First-principles data

yttrium iron phosphide (YFe$_2$P$_2$) [I4/mmm]
functional: r2SCAN
real part of the dielectric function at 633 nm: 0.99
optical dielectric constant (imaginary part, 633 nm): 17